| formula | theory | result |
|---|---|---|
| pseudomorphic Os on Ir(110) | r²SCAN+rVV10 | epitaxial strain relative to fcc (110) at the same volume per atom (positive = tensile) 0.4 % |
| pseudomorphic Re on Cu(110) | r²SCAN+rVV10 | epitaxial strain relative to fcc (110) at the same volume per atom (positive = tensile) -8.2 % |
| pseudomorphic Au/Ir(111) | r²SCAN+rVV10 | biaxial coherency strain relative to the film's own unstrained face-centered cubic (111) plane (positive in tension) -6.5 % |
| pseudomorphic Os/Au(100) | r²SCAN+rVV10 | coherency strain relative to bcc (100) with the same volume per atom (tensile positive) -4.3 % |
| pseudomorphic Ru/Nb(100) | r²SCAN+rVV10 | coherency strain relative to bcc (100) with the same volume per atom (tensile positive) 10.1 % |
| coherent Zn/MgO(100) film-substrate system, with Zn strained to the bare substrate | r²SCAN+rVV10 | coherency strain relative to bcc (100) with the same volume per atom (tensile positive) -2.8 % |
| pseudomorphic Ni on monolayer h-BN | r²SCAN+rVV10 | biaxial coherency strain relative to the film's own unstrained face-centered cubic (111) plane (positive in tension) 2.0 % |
| pseudomorphic Ru on Au(100) | r²SCAN+rVV10 | coherency strain relative to bcc (100) with the same volume per atom (tensile positive) -3.1 % |
| pseudomorphic Cu/Zn(0001) | r²SCAN+rVV10 | biaxial coherency strain relative to the film's own unstrained face-centered cubic (111) plane (positive in tension) 3.0 % |
| pseudomorphic Rh/Zn(0001) | r²SCAN+rVV10 | biaxial coherency strain relative to the film's own unstrained face-centered cubic (111) plane (positive in tension) -3.1 % |
| coherent Mg/ZrN(100) film-substrate system, with Mg strained to the bare substrate | r²SCAN+rVV10 | epitaxial strain relative to fcc (100) at the same volume per atom (positive = tensile) 2.2 % |
| pseudomorphic Pt on Ti(0001) | r²SCAN+rVV10 | biaxial coherency strain relative to the film's own unstrained face-centered cubic (111) plane (positive in tension) 5.5 % |
| pseudomorphic Zn/Ir(110) | r²SCAN+rVV10 | epitaxial strain relative to fcc (110) at the same volume per atom (positive = tensile) -0.3 % |
| pseudomorphic V/Pd(110) | r²SCAN+rVV10 | epitaxial strain relative to fcc (110) at the same volume per atom (positive = tensile) 3.8 % |
| pseudomorphic V/Cu(110) | r²SCAN+rVV10 | epitaxial strain relative to fcc (110) at the same volume per atom (positive = tensile) -5.0 % |
| pseudomorphic Ir on bare ZrN(100) | r²SCAN+rVV10 | biaxial coherency strain relative to the film's own unstrained face-centered cubic (100) plane (positive in tension) 19.4 %; coherency strain relative to bcc (100) with the same volume per atom (tensile positive) 6.4 % |